According to r2SCAN+rVV10, initially bare m-HfO2(-111) after adsorption of 10.7 HCl/nm² (1.31 nm² supercell) (remark: a rebuilt layer, which a real surface needn't reach) has a mean Bader charge before the modification (lifted surface O bonded to 3 H of the added atoms) of -1.25 e and a mean Bader charge after the modification (lifted surface O bonded to 3 H of the added atoms) of -1.20 e. At the r2SCAN+rVV10 level, an originally pristine β-phase Si3N4(10-10) surface that has adsorbed 6.8 HF per square nanometer (1.32 nm² supercell) (remark: a rebuilt layer, which a real surface needn't reach) shows a mean Bader charge before the modification (lifted surface Si bonded to 2 F of the added atoms) of 3.11 e, a mean Bader charge after the modification (lifted surface Si bonded to 2 F of the added atoms) of 3.30 e, a mean length of the intact back bonds to N before the modification (lifted surface Si bonded to 2 F of the added atoms) of 1.694 Å and a mean length of the intact back bonds to N after the modification (lifted surface Si bonded to 2 F of the added atoms) of 1.728 Å. According to r2SCAN+rVV10, the clean Mo(100) surface after uptake of 30.3 F atoms/nm² (0.79 nm² supercell) (remark: a rebuilt layer, which a real surface needn't reach; its electronic state is in doubt; r2SCAN+rVV10's magnetism here may be an artefact) has a mean Bader charge before the modification (surface Mo bonded to 1 F of the added atoms) of 0.05 e, a mean Bader charge after the modification (surface Mo bonded to 1 F of the added atoms) of 0.32 e, a mean length of the intact back bonds to Mo before the modification (surface Mo bonded to 1 F of the added atoms) of 2.707 Å and a mean length of the intact back bonds to Mo after the modification (surface Mo bonded to 1 F of the added atoms) of 2.697 Å. According to r2SCAN+rVV10, the clean Al(110) surface after uptake of 17.8 F atoms/nm² (0.90 nm² supercell) (remark: a rebuilt layer, which a real surface needn't reach) has a mean Bader charge before the modification (surface Al bonded to 2 F of the added atoms) of -0.07 e, a mean length of the intact back bonds to Al before the modification (surface Al bonded to 2 F of the added atoms) of 2.794 Å and a mean length of the intact back bonds to Al after the modification (surface Al bonded to 2 F of the added atoms) of 2.826 Å. According to r2SCAN+rVV10, HF-covered hydroxylated anatase TiO2(001) (terminal OH density 4.7 nm⁻², HF coverage 1.6 nm⁻²) (1.28 nm² supercell) (remark: a rebuilt layer, which a real surface needn't reach) has a mean Bader charge before the modification (surface Ti bonded to 1 F of the added atoms) of 2.32 e, a mean Bader charge after the modification (surface Ti bonded to 1 F of the added atoms) of 2.37 e, a mean length of the intact back bonds to O before the modification (surface Ti bonded to 1 F of the added atoms) of 1.882 Å and a mean length of the intact back bonds to O after the modification (surface Ti bonded to 1 F of the added atoms) of 1.937 Å. At the r2SCAN+rVV10 level, hydroxylated rutile SnO2(110), with 4.7 terminal OH and 4.7 bridging OH per nm², after replacing 9.3 OH per nm² by F (1.29 nm² cell) (remark: sensitive to the slab's thickness) shows a mean Bader charge before the modification (surface Sn bonded to 1 F of the added atoms) of 2.60 e, a mean Bader charge after the modification (surface Sn bonded to 1 F of the added atoms) of 2.65 e, a mean length of the intact back bonds to O before the modification (surface Sn bonded to 1 F of the added atoms) of 2.078 Å and a mean length of the intact back bonds to O after the modification (surface Sn bonded to 1 F of the added atoms) of 2.089 Å. At the r2SCAN+rVV10 level, AlN(10-10), with one F on each top Al and one H on each top N, after replacing 3.2 N per nm² by 3 F each (0.93 nm² supercell) (remark: a rebuilt layer, which a real surface needn't reach) shows a mean Bader charge before the modification (lifted surface Al bonded to 3 F of the added atoms) of 2.53 e and a mean Bader charge after the modification (lifted surface Al bonded to 3 F of the added atoms) of 2.64 e. According to r2SCAN+rVV10, initially bare GaN(10-10), after adsorbing 3.0 HCl per nm² (0.99 nm² cell) has a mean Bader charge before the modification (surface N bonded to 1 H of the added atoms) of -1.59 e, a mean Bader charge after the modification (surface N bonded to 1 H of the added atoms) of -1.50 e, a mean length of the intact back bonds to Ga before the modification (surface N bonded to 1 H of the added atoms) of 1.858 Å and a mean length of the intact back bonds to Ga after the modification (surface N bonded to 1 H of the added atoms) of 1.938 Å. At the r2SCAN+rVV10 level, the clean Ag(111) surface after uptake of 4.6 Cl atoms/nm² (0.86 nm² supercell) shows a mean Bader charge before the modification (surface Ag bonded to 1 Cl of the added atoms) of -0.02 e, a mean Bader charge after the modification (surface Ag bonded to 1 Cl of the added atoms) of 0.15 e, a mean length of the intact back bonds to Ag before the modification (surface Ag bonded to 1 Cl of the added atoms) of 2.881 Å and a mean length of the intact back bonds to Ag after the modification (surface Ag bonded to 1 Cl of the added atoms) of 2.876 Å. According to r2SCAN+rVV10, Si0.5Ge0.5(100)-(2×1), with one H on each dimer atom, after replacing 6.5 H per nm² by Cl (1.23 nm² cell) (remark: one random arrangement of the alloy) has a mean Bader charge before the modification (surface Si bonded to 1 Cl of the added atoms) of 0.86 e, a mean Bader charge after the modification (surface Si bonded to 1 Cl of the added atoms) of 0.94 e, a mean length of the intact back bonds to Ge, Si before the modification (surface Si bonded to 1 Cl of the added atoms) of 2.398 Å and a mean length of the intact back bonds to Ge, Si after the modification (surface Si bonded to 1 Cl of the added atoms) of 2.402 Å. At the r2SCAN+rVV10 level, F-bearing a-Al2O3 + 0.9 HF(ads)/nm² in a rearranged geometry (1.11 nm² supercell) (remark: a rebuilt layer, which a real surface needn't reach; one patch of a glass that a learned potential made) shows a mean Bader charge before the modification (surface O bonded to 1 H of the added atoms) of -1.71 e, a mean Bader charge after the modification (surface O bonded to 1 H of the added atoms) of -1.52 e, a mean length of the intact back bonds to Al before the modification (surface O bonded to 1 H of the added atoms) of 1.833 Å and a mean length of the intact back bonds to Al after the modification (surface O bonded to 1 H of the added atoms) of 1.829 Å. At the r2SCAN+rVV10 level, the reconstructed fluorinated monoclinic ZrO2(-111) surface bearing F, after adsorption of 6.0 HF/nm² (1.33 nm² supercell) (remark: a rebuilt layer, which a real surface needn't reach) shows a mean Bader charge before the modification (lifted surface O bonded to 3 H of the added atoms) of -1.28 e and a mean Bader charge after the modification (lifted surface O bonded to 3 H of the added atoms) of -1.25 e. At the r2SCAN+rVV10 level, initially clean Ge(100)-p(2×2) with buckled dimers after adsorption of 18.8 O atoms per nm² (1.28 nm² supercell) (remark: a rebuilt layer, which a real surface needn't reach) shows a mean Bader charge before the modification (surface Ge bonded to 1 O of the added atoms) of -0.05 e, a mean Bader charge after the modification (surface Ge bonded to 1 O of the added atoms) of 0.72 e, a mean length of the intact back bonds to Ge before the modification (surface Ge bonded to 1 O of the added atoms) of 2.457 Å and a mean length of the intact back bonds to Ge after the modification (surface Ge bonded to 1 O of the added atoms) of 2.458 Å. At the r2SCAN+rVV10 level, a rearranged form of fluorinated wurtzite ZnO(10-10), with F, after adsorbing 0.7 HF per nm² (1.34 nm² cell) (remark: a rebuilt layer, which a real surface needn't reach) shows a mean Bader charge before the modification (lifted surface O bonded to 1 H of the added atoms) of -1.28 e, a mean Bader charge after the modification (lifted surface O bonded to 1 H of the added atoms) of -1.21 e, a mean length of the intact back bonds to Zn before the modification (lifted surface O bonded to 1 H of the added atoms) of 2.008 Å and a mean length of the intact back bonds to Zn after the modification (lifted surface O bonded to 1 H of the added atoms) of 1.947 Å. According to r2SCAN+rVV10, a rearranged form of bare C54-TiSi2(001), after adsorbing 15.3 Cl per nm² (1.57 nm² supercell) (remark: a rebuilt layer, which a real surface needn't reach) has a mean Bader charge before the modification (surface Ti bonded to 1 Cl of the added atoms) of 1.26 e, a mean Bader charge after the modification (surface Ti bonded to 1 Cl of the added atoms) of 1.34 e, a mean length of the intact back bonds to Si before the modification (surface Ti bonded to 1 Cl of the added atoms) of 2.680 Å and a mean length of the intact back bonds to Si after the modification (surface Ti bonded to 1 Cl of the added atoms) of 2.732 Å. At the r2SCAN+rVV10 level, the clean Cu(110) surface after uptake of 16.7 Br atoms/nm² (0.72 nm² supercell) (remark: a rebuilt layer, which a real surface needn't reach) shows a mean Bader charge before the modification (lifted surface Cu bonded to 4 Br of the added atoms) of 0.00 e and a mean Bader charge after the modification (lifted surface Cu bonded to 4 Br of the added atoms) of 0.70 e.